RbGaH3 (space group Imm2) by r2SCAN -> hole eff. mass (a direction) 0.75 m_0, mh* along c 26 m_0
O3Ti2 (space group C2/m) by r2SCAN+U -> Ti 3d orbital occupancy per atom 2.1, barycentre of the filled part of the Ti 3d band referenced to the valence band edge Ev -3.34 eV, O 2p orbital occupancy per atom 5.0, barycentre of the filled part of the O 2p band referenced to the valence band edge Ev -5.01 eV
Co3NNi (space group Pm-3m) by r2SCAN -> reflectivity for light of wavelength 450 nm 49 %, reflectivity for light of wavelength 550 nm 50 %, reflectivity for light of wavelength 633 nm 54 %, reflectivity for light of wavelength 650 nm 54 %
Au8BaZn4 (space group I4/mmm) by r2SCAN -> DOS at the Fermi level 0.28 per eV per atom
IrMnO8Rh2 (space group Cmmm) by r2SCAN+U -> N(EF) including spin-orbit coupling 0.38 per eV per atom
AlHf2Mn3 (space group R-3m) by r2SCAN -> shortest Mn–Mn distance 2.58 Å, Mn–Al nearest-neighbor distance 2.59 Å, Hf–Mn nearest-neighbor distance 3.00 Å
C2MoTi (space group R-3m) by r2SCAN -> Ti-3d N(EF) per eV per Ti atom 0.32, Mo-4d N(EF) per eV per Mo atom 0.59, C-2p N(EF) per eV per C atom 0.15
Na3Te8ThY3 (space group R-3m) by r2SCAN+rVV10 -> mean atomic volume 33.3 Å3/atom